{"formula": "Sn5Te6", "sg": "R-3m, no. 166", "xc": "r2SCAN", "density [g/cc]": 6.27, "signed distance to the hull of all other phases (positive above) [meV atom⁻¹]": -1, "cohesive energy of the solid [eV atom⁻¹]": 2.97, "DOS at E_F [per eV per atom]": 0.44}